hydroxylated α-phase Al2O3(0001) at 15.3 bridging OH per nm², reaction O-H* + AlMe2Cl → O-AlMe2* + HCl (first ligand exchange), 1.37 nm² supercell | transition-state theory on HSE06-D3(BJ)//r2SCAN+rVV10 (remark: r2SCAN+rVV10 missed its lab check on barriers; a lower path may exist; the products lie above the transition state; the saddle may be that of another motion) | log10 of the rate constant of crossing the barrier in s⁻¹ (from the adsorbed state, 100 °C): -3.0 | log10 of the rate constant of crossing the barrier in s⁻¹ (from the adsorbed state, 200 °C): 0.6 | log10 of the rate constant of crossing the barrier in s⁻¹ (from the adsorbed state, 300 °C): 2.9 | log10 of the rate constant of crossing the barrier in s⁻¹ (from the adsorbed state, 400 °C): 4.5
H/Ge(100)-(2×1) with H-Ge-Ge-H dimers, etch step (*Ge)2Ge(OH)2 + H2O(g) + H2O(g) → (*Ge)Ge(OH)3 + *GeH + H2O(g) (H2O breaking the Ge-Ge back bond, with a second H2O as the proton's relay; once the site has reacted with 1 H2O), 1.28 nm² surface cell | transition-state theory on r2SCAN+rVV10 (remark: this method missed its lab check on barriers) | log10 of the rate constant of crossing the barrier in s⁻¹ (from the adsorbed state, 25 °C): -22.9 | log10 of the rate constant of crossing the barrier in s⁻¹ (from the adsorbed state, 250 °C): -8.0 | log10 of the rate constant of crossing the barrier in s⁻¹ (from the adsorbed state, 600 °C): -0.1
Si(110) surface with its remaining dangling bonds terminated by H, reaction CH3* + H* → CH4(g) (recombinative desorption) at two top atoms that face each other across a trough (Ge-CH3 and Ge-H), 1.25 nm² surface cell | transition-state theory on HSE06-D3(BJ)//r2SCAN+rVV10 with a CCSD(T) cluster correction (remark: r2SCAN+rVV10 missed its lab check on barriers; a state with two lone dangling bonds may have a lower, spin-polarized form) | log10 of the rate constant of crossing the barrier in s⁻¹ (from the start of the path, 400 °C): -7.4 | log10 of the rate constant of crossing the barrier in s⁻¹ (from the start of the path, 600 °C): -2.7 | log10 of the rate constant of crossing the barrier in s⁻¹ (from the start of the path, 800 °C): 0.3 | log10 of the rate constant of crossing the barrier in s⁻¹ (from the start of the path, 1000 °C): 2.3
(101)-oriented alpha-cristobalite SiO2 with a silanol number of 4.9 OH/nm2 (all single silanols), reaction O-Si(SiCl3)Cl2* + H2O + NH3 → O-Si(SiCl3)Cl(OH)* + NH3·HCl (co-reactant's ligand exchange; following O-H* + Si2Cl6 → O-Si(SiCl3)Cl2* + HCl; the grafted Si is bonded to one O of the surface; SiCl3 = trichlorosilyl), 1.63 nm² supercell | transition-state theory on rev-vdW-DF2//r2SCAN+rVV10 (remark: r2SCAN+rVV10 missed its lab check on barriers; the products lie above the transition state) | log10 of the rate constant of crossing the barrier in s⁻¹ (from the adsorbed state, 100 °C): 9.8 | log10 of the rate constant of crossing the barrier in s⁻¹ (from the adsorbed state, 200 °C): 10.3 | log10 of the rate constant of crossing the barrier in s⁻¹ (from the adsorbed state, 300 °C): 10.7 | log10 of the rate constant of crossing the barrier in s⁻¹ (from the adsorbed state, 400 °C): 10.9
H-terminated Si(001)-(2×1) stepped surface whose SB step edges are not rebonded, reaction SnH4(g) + H* → SnH3* + H2(g) (exchange with a surface group; the molecule's Sn atom gives one of its own H atoms to the leaving group, and takes the surface's) at a surface Si atom at a step's edge, 4.73 nm² surface cell | transition-state theory on HSE06-D3(BJ)//r2SCAN+rVV10 (remark: not checked against measurements) | log10 of the rate constant of crossing the barrier in s⁻¹ (from the adsorbed state, 800 °C): 3.9
InN(000-1)-(2×2)-In_ad, clean surface, reaction GaCl3(g) → GaCl2* + Cl* (dissociative adsorption; GaCl2 goes to the In adatom and Cl to the N rest atom) at an adatom and the nearest rest atom (bare In and bare N), 1.30 nm² surface cell | transition-state theory on RPBE//r2SCAN+rVV10 (remark: r2SCAN+rVV10 missed its lab check on barriers; a higher saddle may lie on the way; a spin crossing wasn't calculated) | log10 of the rate constant of crossing the barrier in s⁻¹ (from the adsorbed state, 400 °C): -10.0 | log10 of the rate constant of crossing the barrier in s⁻¹ (from the adsorbed state, 550 °C): -5.6 | log10 of the rate constant of crossing the barrier in s⁻¹ (from the adsorbed state, 700 °C): -2.6
otherwise clean InP(110) surface, reaction CH3* + H* → CH4(g) (recombinative desorption) at two top atoms that face each other across a trough (In-CH3 and P-H), 1.47 nm² surface cell | transition-state theory on HSE06-D3(BJ)//r2SCAN+rVV10 (remark: r2SCAN+rVV10 missed its lab check on barriers) | log10 of the rate constant of crossing the barrier in s⁻¹ (400 °C): 4.1 | log10 of the rate constant of crossing the barrier in s⁻¹ (550 °C): 5.6 | log10 of the rate constant of crossing the barrier in s⁻¹ (700 °C): 6.6
β-ZrF4(100) with one added ZrF4 unit, ligand transfer F* + Zn(C2H5)2 → C2H5* + ZnF(C2H5), which hands C2H5 to the added Zr atom (originally bonded to 6 F), 1.54 nm² cell | transition-state theory on ωB97M-V//r2SCAN+rVV10 (remark: r2SCAN+rVV10 missed its lab check on barriers; a lower path may exist; the products lie above the transition state) | log10 of the rate constant of crossing the barrier in s⁻¹ (from the adsorbed state, 150 °C): 10.5 | log10 of the rate constant of crossing the barrier in s⁻¹ (from the adsorbed state, 250 °C): 10.8 | log10 of the rate constant of crossing the barrier in s⁻¹ (from the adsorbed state, 350 °C): 11.1
hydroxylated HfO2(001) of the monoclinic phase, with 7.6 bridging OH groups per nm², reaction O-H* + O-Ta(NMe2)4* → (O)2Ta(NMe2)3* + HNMe2 (later ligand exchange; following O-H* + Ta(NMe2)5 → O-Ta(NMe2)4* + HNMe2; the grafted Ta is bonded to two O and one OH of the surface), 1.06 nm² supercell | transition-state theory on RPBE//r2SCAN+rVV10 (remark: r2SCAN+rVV10 missed its lab check on barriers; a higher saddle may lie on the way) | log10 of the rate constant of crossing the barrier in s⁻¹ (100 °C): 10.4 | log10 of the rate constant of crossing the barrier in s⁻¹ (200 °C): 11.0 | log10 of the rate constant of crossing the barrier in s⁻¹ (300 °C): 11.4 | log10 of the rate constant of crossing the barrier in s⁻¹ (400 °C): 11.7